First-principles data

formula & symmetry & system & method & remark & result & experiment \\
\hline
trigonal InBN$_2$ & P3m1 & lattice fixed to that of GaBN$_2$ & WC & - & direction-averaged hole mass m$_h$ (harmonic mean) 0.615 m₀ & - \\
HfSiC2 & R3m & - & DFT-r2SCAN & doubtful & direction-averaged hole mass m$_h$ (harmonic mean) 1.134 m₀ & - \\
RbInBr4 & P21/c & - & DFT-PBEsol & - & direction-averaged hole mass m$_h$ (harmonic mean) 2.549 m₀; Hill shear modulus 6.72 GPa; aggregate Young's modulus Y (VRH) 17.70 GPa; Poisson's ratio from the Hill-averaged bulk and shear moduli 0.318; longitudinal wave speed c$_L$ in a polycrystal 2.445 km/s & - \\
Sn$_3$Se$_4$S$_2$ & - & freestanding sheet, in-plane uniaxial ε = -1%, ⊥ shortest lattice translation & DFT-PBEsol & - & direction-averaged hole mass m$_h$ (harmonic mean) 0.377 m₀; strain energy per atom 0.935 meV atom⁻¹; 2D uniaxial stress σ (positive in tension) -0.666 N/m & - \\
GeSb$_2$SeTe$_3$ & - & freestanding sheet, isotropic in-plane strain of -2.4% & DFT-PBEsol & - & direction-averaged hole mass m$_h$ (harmonic mean) 0.240 m₀; strain energy per atom 10.30 meV atom⁻¹; mean in-plane stress (σ$_{xx}$ + σ$_{yy}$)/2 (negative in compression) -3.204 N/m & - \\
monoclinic ordered AlTa$_{0.5}$Nb$_{0.5}$S$_4$ & C2 & ε$_{biax}$ = +1.5% in the (001) plane & RPBE & doubtful & direction-averaged hole mass m$_h$ (harmonic mean) 1.145 m₀ & - \\
B12GeC2 & Cm & -2.4% uniaxial strain along [001] & DFT-PBEsol & - & direction-averaged hole mass m$_h$ (harmonic mean) 0.745 m₀; strain energy per atom 7.115 meV atom⁻¹; σ (uniaxial, tension positive) -11.47 GPa & - \\
orthorhombic Sr$_2$CdP$_2$ & Ibam & lattice fixed to that of Sr$_2$ZnP$_2$ & PBE+D3 & - & direction-averaged hole mass m$_h$ (harmonic mean) 0.368 m₀ & - \\
In2O3 & R-3 & +1.8% shear strain between [0001] and [11-20] & DFT-PBEsol & doubtful & direction-averaged hole mass m$_h$ (harmonic mean) 1.855 m₀ & - \\
ScGa2AlN4 & P-42m & - & DFT-r2SCAN & - & direction-averaged hole mass m$_h$ (harmonic mean) 1.610 m₀; Hill shear modulus 81.07 GPa; aggregate Young's modulus Y (VRH) 211.9 GPa; elastic constant C$_{11}$ 250.5 GPa; elastic constant C$_{12}$ 152.7 GPa & - \\
orthorhombic ordered GeS$_{0.5}$Se$_{0.25}$Te$_{0.25}$ & Pmm2 & - & rev-vdW-DF2 & - & direction-averaged hole mass m$_h$ (harmonic mean) 0.123 m₀ & - \\
trigonal ordered In$_{0.25}$Ga$_{0.75}$N & P3m1 & - & DFT-PBE & - & direction-averaged hole mass m$_h$ (harmonic mean) 0.420 m₀ & - \\
Zn2STe & P3m1 & -2.25% biaxial strain in the (11-20) plane & PBE+D3(BJ) & doubtful: the gap is so narrow that the bands may be inverted & direction-averaged hole mass m$_h$ (harmonic mean) 0.263 m₀ & - \\
PX-phase lead titanate & - & uniaxial ε_[110] = +2%, ε$_⊥$ = 0 & DFT-PBE & - & direction-averaged hole mass m$_h$ (harmonic mean) 1.201 m₀; strain energy per atom 1.132 meV atom⁻¹; σ (uniaxial, tension positive) 1.483 GPa & - \\
trigonal TiO$_2$ (titanium dioxide) & P3$_2$21 & ε$_{biax}$ = +1.5% in the (0001) plane & DFT (LDA) & - & direction-averaged hole mass m$_h$ (harmonic mean) 2.019 m₀ & unstrained TiO2 (anatase, I41/amd): hole mass = 0.8 m_e \\
CdSnO3 & Pnma & - & DFT-r2SCAN & - & direction-averaged hole mass m$_h$ (harmonic mean) 1.932 m₀ & - \\
ordered Cd$_{0.75}$Zn$_{0.25}$Cl$_2$ & - & freestanding sheet & DFT-r2SCAN & - & direction-averaged hole mass m$_h$ (harmonic mean) 1.039 m₀ & - \\
monoclinic ordered Mg$_{0.5}$Zn$_{0.5}$O & Cm & under 12 GPa pressure & PBE+D3(BJ) & - & direction-averaged hole mass m$_h$ (harmonic mean) 0.953 m₀ & - \\
tetragonal ordered In$_{0.5}$Sc$_{0.5}$N & P$\bar{4}$m2 & - & PW91 & - & direction-averaged hole mass m$_h$ (harmonic mean) 1.118 m₀ & - \\
trigonal Al₂LuO₆Y & P3̄m1, #164 & - & mBJ & - & direction-averaged hole mass m$_h$ (harmonic mean) 1.742 m₀ & - \\
ordered W$_{0.5}$Mo$_{0.5}$Se$_2$ & - & freestanding sheet, isotropic in-plane strain of +1% & DFT-PBE & - & direction-averaged hole mass m$_h$ (harmonic mean) 0.518 m₀ & - \\
trigonal MgAl$_2$SiO$_6$ & P$\bar{3}$m1 & - & optB88-vdW & - & direction-averaged hole mass m$_h$ (harmonic mean) 1.300 m₀ & - \\
chlorargyrite (silver chloride) & - & - & DFT-PBEsol & - & direction-averaged hole mass m$_h$ (harmonic mean) 0.632 m₀ & - \\
rhombohedral Pb$_6$SnS$_7$ & R$\bar{3}$m & under 1.5 GPa pressure & DFT-PBE & doubtful: the gap is so narrow that the bands may be inverted & direction-averaged hole mass m$_h$ (harmonic mean) 0.107 m₀ & - \\